Within binary-encounter-Bethe (BEB) theory on Hartree-Fock orbitals with an ωB97M-V threshold, gaseous SeMe(vinyl) (name: methyl(vinyl)selenium) (remark: not checked against measurements) is found to have a total electron impact ionisation cross-section at 70 eV of 12.0 Å², a total electron impact ionisation cross-section at 100 eV of 11.4 Å², a total electron impact ionisation cross-section at 200 eV of 8.72 Å², a total electron impact ionisation cross-section at 500 eV of 4.98 Å² and a total electron impact ionisation cross-section at 1000 eV of 2.99 Å².
Within binary-encounter-Bethe (BEB) theory on Hartree-Fock orbitals with an ωB97M-V threshold, gaseous Zn(OAc) (name: (acetato)zinc) (remark: not checked against measurements) is found to have a total electron impact ionisation cross-section at 70 eV of 9.38 Å², a total electron impact ionisation cross-section at 100 eV of 9.54 Å², a total electron impact ionisation cross-section at 200 eV of 8.23 Å², a total electron impact ionisation cross-section at 500 eV of 5.31 Å² and a total electron impact ionisation cross-section at 1000 eV of 3.39 Å².